B4AsP3 [P6_3mc] by r2SCAN+rVV10 -> average volume per atom 12.1 A^3/atom
WLu3Tl3O12 [R3] by r2SCAN -> net spin moment 0.00 μB per atom
PdBa3O4 [Pmmm] by r2SCAN -> G 45 GPa, Young's modulus 116 GPa
tetragonal zircon BiVO4 [I41/amd], (101) surface by r2SCAN -> γ_surf 0.46 J/m²
CdTe3 [P-3m1], (01-16) surface by r2SCAN+rVV10 (remark: perhaps lowered by a distortion) -> γ_surf 0.06 J/m²
NbSc2Si2 [P4/mbm] by r2SCAN -> ΔHf -0.72 eV atom⁻¹
TaTeS [P-3m1] by optB86b-vdW (remark: the magnetic order is undecided) -> net spin moment 0.07 μB per atom
antiperovskite ZnCo3N by r2SCAN -> crystallographic density Dx 8.27 g/cm³, energy relative to competing phases -24 meV atom⁻¹, cohesive energy 4.14 eV atom⁻¹, DOS at EF 0.50 per eV per atom
ThCuCsTe3 [Cmcm] by r2SCAN -> bulk modulus B0 23 GPa
manganese monogermanide (MnGe) [P6_3/mmc] by r2SCAN -> G 40 GPa, Young's modulus 105 GPa
Ti10Pb4Sr11O35 [P1] by HSE06 -> theoretical band gap with SOC 2.85 eV
Cu24As7S32At [P-42m] by r2SCANh -> ΔHf -0.26 eV atom⁻¹
NiReSiP [Pmn2_1] by r2SCAN -> net spin moment 0.00 μB per atom
CoGa3O6 [P21/m] by r2SCAN -> theoretical Eg (direct) 1.81 eV
NaAgCO3 [Ibca] by r2SCAN -> average volume per atom 12.5 A^3/atom
HfNa2Te3 [R-3] by r2SCAN+rVV10 -> bulk modulus B0 33 GPa
PdCs2GeO4 [P4_2/m] by r2SCAN -> ΔHf -1.49 eV atom⁻¹
Mg2BN2Br [P-6m2] by r2SCAN+rVV10 -> ΔHf -1.20 eV atom⁻¹
Mg5Ta3N8 [R-3m], (01-12) surface by r2SCAN -> r2SCAN energy change on adsorption of H2 without dissociation -0.07 eV
Ti4ZrN6 [Cmcm] by r2SCAN -> particle elongation (Gibbs–Wulff construction) 1.08, Wulff shape flatness 1.01, dominant facet family's share of the equilibrium crystal shape (ECS) area 35 %, average surface energy of the equilibrium crystal shape 1.73 J/m², formation energy ΔEf for a 5 nm crystallite -1.683 eV atom⁻¹
GaNi7O12 [R3], (10-17) slab by r2SCAN -> γ_surf 1.39 J/m²
Ag2CuTi [P4/nmm] by r2SCAN -> ΔHf -0.02 eV atom⁻¹
RhSiTe [Pbca] by r2SCAN+rVV10 -> bulk modulus B0 132 GPa
Mn2Ce2C3 [C2/m] by PBEsol -> crystallographic density Dx 7.79 g/cm³, DOS at EF 1.21 per eV per atom